Task: estimate the r2SCAN meta-GGA result for cubic GaN (F-43m) ([110] tensile deformation with full transverse and shear relaxation).
Answer: Cauchy stress at 15% tensile strain 29.4 GPa, Cauchy stress at 17.5% tensile strain 31.6 GPa, Cauchy stress at 20% tensile strain 33.2 GPa, Cauchy stress at 22.5% tensile strain 34.2 GPa, Cauchy stress at 25% tensile strain 34.9 GPa and Cauchy stress at 27.5% tensile strain 35.0 GPa

Task: estimate the G0W0@ωB97X-D3(BJ)//ωB97X-D3(BJ) result for gaseous Zn(EtCp) (name: (ethylcyclopentadienyl)zinc) (remark: not checked against measurements).
Answer: EB of occupied level 19 (numbered from the HOMO, degenerate levels grouped) 24.6 eV and EB of occupied level 20 (numbered from the HOMO, degenerate levels grouped) 26.8 eV

Task: estimate the rev-vdW-DF2 result for CNH2 adsorbed on Al-terminated D023-ZrAl3(110).
Answer: shortest interfacial C–Al bond, adsorbate C to surface Al 1.98 Å, C–N bond distance in the adsorbate 1.33 Å and N–H bond distance in the adsorbate 1.02 Å

Q: What does r2SCAN meta-GGA give for an O atom (bonded to 1 Ga and 2 Zn; 2.90 Å from the defect) at interstitial H (charge +1; as a hydroxyl; nearest metals Zn at 2.2 Å, Ga at 2.5 Å, Zn at 2.5 Å, Zn at 2.9 Å and Ga at 3.0 Å) in amorphous Ga-Zn oxide (Ga:Zn = 1:2) (remark: not checked against measurements; a learned potential made the glass; without the cell's charged background, about 0.2 eV higher per unit of positive charge; with the core hole its sign may differ)?
A: The initial-state ΔBE(O 1s) vs. the O mean in the defect-free film is -0.19 eV and the change in the atom's initial-state O 1s binding energy on introducing the defect is 0.09 eV.

Q: What does ωB97X-D3(BJ) give for the complex formed between MoO2Br2 and Si(NH2)3 in the gas phase before they react to yield MoOBr2 and Si(O)(NH2)3 (doublet; second reactant: a molecular model of a K centre, which is a threefold Si with an unpaired electron; surface modeled: silicon nitride)?
A: The r_Mo–O (bond cleaved in the reaction) is 1.71 Å, the bond order (Mayer) of the Mo–O bond broken on going from reactants to products is 1.69, the Si–O separation for the bond created by the reaction is 3.78 Å and the Si-O Mayer bond order (bond formed by the reaction) is 0.00.

Q: What does BEEF-vdW on rev-vdW-DF2 geometries give for an ordered monolayer of the carboxylic acid C11H5F17O2 (R-COOH → RCOO* + ½ H2, R = 1H,1H,2H,2H-perfluorodecyl) on bare Ti(0001) surface (areal density 3.37 nm⁻², 1-molecule supercell) (remark: not checked against measurements; r2SCAN+rVV10's magnetism here may be an artefact; a carboxylate has bent over, and binds through its carbon too; without spin, though the layer may be magnetic)?
A: The energy of reaction per attached molecule starting from the unfunctionalised substrate and the gas (negative if downhill) is -5.26 eV.

Q: What does harmonic transition-state theory on optB88-vdW//rev-vdW-DF2 give for the reaction Hf(CH3)2Cp2* → Hf(CH3)2(Cp)* + (Cp)* on Hf/N-terminated HfN(100) (remark: the same calculation in rev-vdW-DF2 missed its lab check on barriers; an adsorbed state has a lower form, perhaps behind a barrier; the saddle is mainly another motion than the bond's breaking)?
A: The base-10 logarithm of the forward reaction rate constant in s⁻¹ at 200 °C is 3.2, the base-10 logarithm of the forward reaction rate constant in s⁻¹ at 300 °C is 4.8 and the base-10 logarithm of the forward reaction rate constant in s⁻¹ at 400 °C is 5.9.

Task: estimate the r2SCAN meta-GGA result for a vacancy of Si next to interstitial H in 4H-SiC (P63mc) (on the quasi-cubic site of Si, net spin 1 μB at charge -2 and 0 μB at charge -3) (remark: such energies were too low in their lab check).
Answer: vertical electron photoionization energy of the defect in charge state -3 0.65 eV and classical (Franck-Condon) emission energy for radiative hole capture at charge -3 1.96 eV

Task: estimate the rev-vdW-DF2 result for the band of the symmetric Rh-Al stretch of Al bonded to two C and three Rh (mixed with the motion of the slab's own bonds; one mode per cell) at the reacting site after the step AlMe3 → AlMe2* + Me* on clean Rh(111) surface (cell area 1.0 nm²) (remark: not checked against measurements; the product may have lower forms).
Answer: infrared band strength per cell for out-of-plane polarisation 3.3 km/mol

Q: What does harmonic transition-state theory on RPBE//rev-vdW-DF2 give for HCO* → CH* + O* on Al/Cu-terminated θ-CuAl2(101)?
A: The log10 of the reverse rate constant in s⁻¹ at 300 °C, per site at unit coverages is -0.9.

Q: What does harmonic transition-state theory on optB88-vdW//rev-vdW-DF2 give for the reaction HfCpCl3* → HfCl3* + (Cp)* on Si-terminated HfSi(210) (axes b < c < a) (remark: the same calculation in rev-vdW-DF2 missed its lab check on barriers; DFT didn't follow the whole path)?
A: The base-10 logarithm of the forward reaction rate constant in s⁻¹ at 200 °C is 6.4, the base-10 logarithm of the forward reaction rate constant in s⁻¹ at 300 °C is 7.6, the base-10 logarithm of the forward reaction rate constant in s⁻¹ at 400 °C is 8.5, the log10 of the reverse rate constant in s⁻¹ at 300 °C, per site at unit coverages is 6.0 and the log10 γ at 300 °C, γ = reaction probability per gas-surface collision is 0.0.

Q: What does one-shot HSE06 on r2SCAN+rVV10 orbitals and geometries give for a free-standing (110) film of 4 cation layers cut from rutile (P42/mnm) GeO2 (2×1 cell, with 2 HCl taken up on each face per 36 Å² cell) (remark: not checked against measurements; sensitive to the arrangement of H)?
A: The ΔIP vs. bare film (bulk VBM reference, mean of both surfaces) is -0.65 eV.

Q: What does r2SCAN+rVV10 give for a cluster of 6 magnesium atoms on a silanized, (101)-oriented α-cristobalite SiO2 substrate with 2.4 trimethylsilyloxy and 2.4 OH groups per square nanometre (most stable cluster geometry obtained, surface reaction not included) (remark: this method missed its lab check; may include a change of the surface itself; an atom lies within the surface; includes a change of depth between the clusters; rests on an intact structure that is metastable against reacting with the surface)?
A: The reaction energy for dissociation into adsorbed fragments of 4 and 2 atoms is 1.16 eV.

Q: What does HSE06 hybrid DFT give for the P-H pair (P_Si–H_i) in tetragonal ZrSiO4 (I4_1/amd) (charge -1, spin 1/2, about C1 symmetry, nucleus: P with 1 H at 1.38 Å and 4 O at 1.58 to 1.71 Å, part of the defect, 3.83 Å from the atom with the most spin) (remark: this charge is never the stable one; the isotropic part lacks core polarization)?
A: The A_iso(³¹P) is 1.51 MHz and the ³¹P anisotropic hyperfine coupling constant b (A∥ = a + 2b) is 2.24 MHz.

Task: estimate the r2SCAN+rVV10 result for 6-layer MoS2 with AbA CaC AbA CaC AbA BcB stacking (bottom-up stacking notation, uppercase anions).
Answer: lattice constant a (taken from the isolated layer and kept fixed) 3.171 Å, change in electrostatic potential from the bottom vacuum to the top vacuum -56.0 mV and vertical electric polarisation P_2D (upwards taken as positive) -0.496 pC/m

Q: What does r2SCAN meta-GGA give for InGaZnO4 (space group R3m) doped with 3.1×10²¹ cm⁻³ Br on 6.25% of the O sites (Ga and Zn separated into different layers, periodic neutral dopants, 1Ga+3Zn neighbor site, undoped r2SCAN lattice parameters, site sym. 3m, w/o SOC) (remark: not checked against measurements; the structure may be peculiar to so small a cell)?
A: The Fermi energy measured from the bottom of the conduction band in the dopant-free host with as many added electrons and a uniform neutralizing background is 1.997 eV.

Q: What does optB88-vdW//rev-vdW-DF2 give for the step SiI2CH3* → CH3* + SiI2* on the (131) surface of C54-TiSi2 (a < b < c) with Si/Ti termination (remark: not checked against measurements)?
A: The reaction energy for separately adsorbed reactants and products is 0.71 eV.

Q: What does HSE06 ΔSCF give for an N atom (bonded to 1 Si at 1.80 Å and 3 Ga at 2.00 to 2.02 Å; 3.3 Å from the defect's centre; 0.5 Å into the Al0.25Ga0.75N from the interface at the N face (000-1) of Al0.25Ga0.75N) at an N dangling bond (backed by two Al and one Ga) with O in place of the N (charge 0; 1.0 Å into the Al0.25Ga0.75N from the interface at the N face (000-1) of Al0.25Ga0.75N) in a stack of SiO2 on the polar faces of Al0.25Ga0.75N (remark: atoms' shifts narrowly missed their lab check; one small model of the interface)?
A: The N 1s BE shift (reference: mean line position inside defect-free Al0.25Ga0.75N) is 1.03 eV.

Q: What does RPBE//r2SCAN+rVV10 give for the etch reaction 1/2 Al2O3(s) + 3 HCl(g) + 2 PEt3(g) → AlCl3(PEt3)2(g) + 1.5 H2O(g) of crystalline Al2O3 (R-3c) (remark: only r2SCAN+rVV10 has a lab check's verdict)?
A: The overall reaction energy, normalized per atom removed is -0.81 eV.

Task: estimate the ωB97M-V/C-PCM//B3LYP-D4 result for the H2O2-induced oxidation in water of the Ge–Si linkage in a GeH(GeH3)(SiH3)–SiH3 cluster representing SiGe (3 further explicit waters, etchant at 1 mol/L, a second alternative to the lowest path found, one-step oxidation) (remark: this method missed its lab check; ωB97M-V's barriers for Ge and SiGe are far above those from measured etch rates).
Answer: ΔG‡(25 °C, largest rise from reactants or any earlier minimum) 143.9 kJ mol⁻¹

Q: What does harmonic transition-state theory on r2SCAN+rVV10//rev-vdW-DF2 give for the reaction MoO2I2* → MoOI2* + O* on Mo(321) precovered with 10.8 O per nm² (1.11 nm² cell) (remark: the same calculation in rev-vdW-DF2 missed its lab check on clean surfaces' barriers; the barrier may be far too high, as the path may not begin at the reactant's lowest pose; the saddle has no imaginary mode on a rigid slab; the layer rearranges into a higher form than its reference, and a lower one may exist; may be too fast, as any rise to the separated fragments isn't counted)?
A: The log10 of the reactive sticking probability at 300 °C, assuming no blocking by the layer is 0.0.

Q: What does r2SCAN molecular dynamics give for a primary knock-on oxygen atom in InGaZnO4 (layered, Ga/Zn-ordered structure, axes b < a < c, bonded to 2 Ga and 2 Zn, 182-atom cell at 0 K, kicked about 3° off [010], 33° from pointing at a bonded neighbour, on a line that passes 0.2 Å from the O atom 3.3 Å ahead, one trajectory after a recoil of 17.2 eV) (remark: may be off, as a trajectory didn't conserve energy well; may depend on the k-points and the cell's size)?
A: The E_pot(t = 28.59 fs) − E_pot(perfect crystal) is 11.61 eV, the E_pot(t = 41.48 fs) − E_pot(perfect crystal) is 11.07 eV, the E_pot(t = 63.89 fs) − E_pot(perfect crystal) is 12.36 eV, the E_pot(t = 93.38 fs) − E_pot(perfect crystal) is 12.52 eV, the E_pot(t = 138.98 fs) − E_pot(perfect crystal) is 12.41 eV and the E_pot(t = 209.51 fs) − E_pot(perfect crystal) is 11.23 eV.

Task: estimate the r2SCAN meta-GGA result for a Zn atom (bonded to 5 O and 1 H; to 5 O without the defect; 2.07 Å from the defect) at an O vacancy holding two H (charge +2; as one H on metal and a hydroxyl; the missing O was bonded to 2 Ga and 2 Zn; nearest metals Zn at 1.5 Å, Ga at 1.9 Å, Zn at 2.2 Å, Ga at 2.3 Å and Ga at 3.3 Å) in amorphous InGaZnO_x (In/Ga/Zn molar ratio 1/3/2) (remark: not checked against measurements; a learned potential made the glass; without the cell's charged background, about 0.2 eV higher per unit of positive charge; with the core hole its sign may differ).
Answer: initial-state ΔBE(Zn 1s) vs. the Zn mean in the defect-free film -0.10 eV and change in the atom's initial-state Zn 1s binding energy on introducing the defect -0.40 eV

Task: estimate the r2SCAN-D4//ωB97X-D3(BJ) result for the gas-phase dissociative ionization e⁻ + Se(NH2)(OtBu) → Se(OtBu)⁺ + NH2 + 2 e⁻ (remark: not checked against measurements).
Answer: thermochemical threshold at 0 K 10.46 eV

Q: What does r2SCAN ΔSCF give for the O atom (of those within 4 Å) whose 1s level changes most at an O vacancy holding one H (charge +1) in amorphous InGaZnO_x (In/Ga/Zn molar ratio 2/1/1) (remark: not checked against measurements; a learned potential made the glass; some sites include a lasting rearrangement of the glass)?
A: The 1σ scatter in ΔEB(O 1s) over 24 sites is 0.37 eV.

Task: estimate the LC-ωPBE-D3(BJ)/SMD//B3LYP-D4 result for HF2⁻-mediated Ge–Si bond scission in the SiGe model cluster GeH2(SiH3)-SiH3 in water (adduct-free direct pathway, 1 M etchant, 6 added explicit waters) (remark: this method missed its lab check; the change with temperature is unreliable; ωB97M-V's barriers for Ge and SiGe are far above those from measured etch rates).
Answer: lg(k/s⁻¹) per bond from Eyring theory at 80 °C and c(etchant) = 1 mol/L -13.7

Task: estimate the r2SCAN+rVV10 result for the band of the bend of OH bonded to Hf and two Zr (the higher in wavenumber of 2 such; one mode per cell) at the reacting site after the step O-H* + O-HfCl3* → (O)2HfCl2* + HCl (earlier: HfCl4 binds at O-H and loses Cl as HCl) on hydroxylated monoclinic ZrO2(-111), with 4.5 bridging OH per nm² (1.3 nm² cell) (remark: not checked against measurements; the product may have lower forms).
Answer: infrared band strength per cell for out-of-plane polarisation 52 km/mol

Q: What does r2SCAN+rVV10 give for a gain peak (mostly the rock of CH3 bonded to N; the 2nd highest in wavenumber of 3 such) in the infrared difference spectrum (after less before, reacting groups only, field normal to the surface, 20 cm-1 line width) of the step Ti(NMe2)4 → Ti(NMe2)3* + NMe2* on Ru(0001), with a quarter layer of O in hcp hollows (2×2) (1.0 nm² cell) (remark: such values missed their lab check in r2SCAN+rVV10; the product may have lower forms)?
A: The harmonic vibrational wavenumber ν̃ is 1118 cm^-1.

Q: What does r2SCAN+rVV10 give for the reaction In(CH3)3(g) + H* → In(CH3)2* + CH4(g) (exchange with a surface group; the molecule's C atom bonds to the surface group's H atom, and the rest of the molecule stays on the surface) at a surface P atom on InP(001)-(2×2), H-covered (each dimer carrying one hydrogen atom, supercell area 1.39 nm²)?
A: The lower bound on the TS imaginary frequency is 925 cm^-1.

Q: What does HISS give for interstitial O in a non-crystalline In-Ga-Zn mixed oxide (In:Ga:Zn = 1:2:1 by moles of metal) (at a site where it rests at charge 0 as a peroxide ion, with O bonded to Ga at 1.93 Å, Zn at 1.99 Å, and O bonded to Ga at 1.84 Å) (remark: a learned potential made the glass; not checked against measurements, and a related check on crystals missed; one site in one model)?
A: The transition level ε(0/-2) measured down from the CBM is 1.58 eV and the transition level ε(0/-2) measured from the VBM is 2.24 eV.

Task: estimate the rev-vdW-DF2 result for a 4-atom Au cluster on hydroxylated monoclinic HfO2(-111), with 2.3 terminal OH and 2.3 bridging OH per nm² (unreacted with the surface) (remark: the same calculation in r2SCAN+rVV10 missed its lab check).
Answer: total energy difference, heaped or upright configuration minus flat-lying configuration 0.36 eV

Q: What does r2SCAN meta-GGA give for cubic Ni3Si (Pm-3m) (L1_2 phase, under uniaxial tensile stress along [111]) (remark: past the first instability in r2SCAN)?
A: The lowest phonon frequency at 10% tensile strain (small-supercell wavevectors, translational modes excluded, negative if imaginary) is -1.12 THz and the lowest phonon frequency at 17.5% tensile strain (small-supercell wavevectors, translational modes excluded, negative if imaginary) is -4.44 THz.